We ran HSE12s on neutral Ga on the Ca site (GaCa) in CaGa<sub>2</sub>Pt<sub>2</sub> (P4/nmm, tetragonal) (periodic cell with 30 atoms) and found that its DOS within ~0.4 eV of E<sub>F</sub> is 0.315 states/eV per atom.
We ran hybrid DFT (HSE06) on a substitutional In impurity (InAu) in Au (Fm-3m, cubic) (substituted fraction x = 1/27) (remark: doubtful) and found that its DOS within ~0.4 eV of E<sub>F</sub> is 0.293 states/eV per atom.
When As<sub>4</sub>La<sub>8</sub>S<sub>3</sub>Sb (R-3m, rhombohedral) is calculated with DFT (r2SCAN), the cell volume per atom is 28.9 Å³/atom.
We ran DFT (PBEsol) on Ir<sub>2</sub>RuY<sub>4</sub> (R-3m, rhombohedral) and found that its K<sub>0</sub> is 108 GPa.
We ran r2SCAN+SOC on a (11-20)-oriented BaLa<sub>3</sub> surface (R-3m, rhombohedral) (11.2 Å thick film) and found that its DOS within ~0.2 eV of E<sub>F</sub> is 1.655 states/eV per atom.
We ran DFT (r2SCAN) on neutral Ti on the Ir site (TiIr) in Al<sub>2</sub>CuGaIr<sub>2</sub>Ti<sub>3</sub> (Amm2, orthorhombic) (periodic cell with 27 atoms) and found that its DOS within ~0.4 eV of E<sub>F</sub> is 0.533 states/eV per atom.
When Au substituting for Ru (site 3 of 5) in Ru9Ir (P-6m2) (2.78% Au) is calculated with hybrid DFT (HSE06) (remark: doubtful: the average over energy may be far from the value at the Fermi level itself, and can even change the other way), the DOS within ~0.4 eV of E<sub>F</sub> is 0.663 states/eV per atom.
When a (11-20)-oriented BaCuGeSr surface (R3m, rhombohedral) (8.6 Å thick film) is calculated with EV93, the calculated electronic band gap is 0.00 eV.
When substitutional Co on the Zn site (CoZn) in Al<sub>2</sub>O<sub>4</sub>Zn spinel (Fd-3m, cubic) (substituted fraction x = 1/4) is calculated with hybrid DFT (HSE06), the calculated largest energy gap near the Fermi level is 4.870 eV, the calculated E<sub>gap</sub> (HOMO-LUMO) is 4.870 eV, the total spin moment per cell is 3 Bohr magnetons and the largest local spin magnetic moment μ<sub>spin</sub> is 2.598 Bohr magnetons.
When Co<sub>4</sub>Fe<sub>4</sub>Ni<sub>5</sub> (I4/m, tetragonal) is calculated with MEAM (force field), the K<sub>0</sub> is 192 GPa.
We ran PET-MAD-S 1.6 (machine-learned potential) on a neutral La-on-Ba antisite in BaLa2Se3 (P-3m1) (24-atom cell, from the pure elements) and found that its formation energy is 0.57 eV.
We ran PBEsol+DMFT on AlCo<sub>4</sub>Fe<sub>3</sub> (P4/mmm, tetragonal) and found that its largest paramagnetic-state d-shell local moment at long times is 2.463 Bohr magnetons and its maximum instantaneous local moment of a d shell is 2.710 Bohr magnetons.
When neutral Bi on the Te site (BiTe) (site 4 of 4) in BiTe<sub>2</sub> (C2/m, monoclinic) (periodic cell with 36 atoms) is calculated with r2SCAN+D3(BJ), the average outward displacement of the defect's nearest neighbors is -0.141 angstrom and the greatest distance moved by any host atom is 0.141 angstrom.
We ran mTASK on AlGaMgSe<sub>2</sub>Te<sub>2</sub> (C2, monoclinic) and found that its effective mass of electrons is 0.52 m₀.
We ran hybrid DFT (HSE06) on neutral As on the Ga site (AsGa) (site 1 of 3) in ordered In<sub>0.125</sub>Ga<sub>0.375</sub>Al<sub>0.5</sub>As (Pm, monoclinic) (periodic cell with 32 atoms) and found that its calculated E<sub>gap</sub> (HOMO-LUMO) is 0.158 eV.
When AlBa<sub>2</sub>Pt (R3m, rhombohedral) is calculated with hybrid DFT (HSE06), the DOS within ~0.2 eV of E<sub>F</sub> is 0.872 states/eV per atom.